Computed values

## one adsorbed Pt atom on the bare (110) surface of RuAl
RPBE results
remark: the same calculation in r2SCAN+rVV10 missed its lab check on barriers
hopping diffusion barrier in the easiest direction: 0.519 eV

## β-Si3N4(0001) with 6.0 NH2 and 6.0 NH per nm², etch step (*N)2(*NH)SiF + HF(g) + HF(g) → (*N)(*NH)SiF2 + *NH + HF(g) (HF breaking the Si-N back bond (to *N), with a second HF as the proton's relay), 1.50 nm² cell
r2SCAN+rVV10 results
remark: not checked against measurements
reaction energy (from the separated reactants to the separated products): 0.01 eV
reaction energy (from the separated reactants to the separated products, at the best site found): -0.34 eV
reaction energy (from the separated reactants to the adsorbed products, before desorption): -0.35 eV